According to DFT-HSE06, a Si atom (bonded to 1 O at 1.64 Å and 2 Si at 2.33 to 2.39 Å; bonded to the added O; 0.4 Å into the Si from the interface) at a Si dangling bond (backed by three Si, a model of the Pb1 centre) with added O (charge 0; spin moment 1 μB; 0.6 Å into the Si from the interface) in a stack of SiO2 on Si(001) (remark: one small model of the interface; the defect has rebonded away from its first site) has an intrinsic-atomic-orbital (IAO) charge of Si (ground state) of 0.42 e. At the DFT-HSE06 level, a Si atom (bonded to 1 P at 2.26 Å and 3 Si at 2.36 to 2.39 Å; bonded to the added P; 2.1 Å into the Si from the interface) at a Si dangling bond (backed by three Si, a centre of the Pb family) with P in place of the Si (charge 0; 0.9 Å into the Si from the interface) in a stack of Si₄O₅N₂ on (001)-oriented Si (remark: one small model of the interface) shows an intrinsic-atomic-orbital (IAO) charge of Si (ground state) of 0.05 e. According to DFT-HSE06, a Si atom (bonded to 4 N at 1.70 to 1.78 Å; 3.4 Å from the defect's centre; 3.2 Å into the amorphous Si3N4 from the interface at the N face (000-1) of GaN) at an N vacancy (charge +1; 4.0 Å into the amorphous Si3N4 from the interface at the N face (000-1) of GaN) in a stack of Si3N4 on the polar faces of GaN (remark: one small model of the interface) has an intrinsic-atomic-orbital (IAO) charge of Si (ground state) of 1.45 e. According to DFT-HSE06, a Si atom (bonded to 1 H at 1.80 Å and 4 C at 1.89 to 1.93 Å; bonded to the added H; 5.3 Å into the 4H-SiC from the interface) at interstitial H (charge -1; 6.8 Å into the 4H-SiC from the interface) in a stack of nitrided SiO2 on 4H-SiC(11-20) (remark: one small model of the interface) has an intrinsic-atomic-orbital (IAO) charge of Si (ground state) of 1.07 e.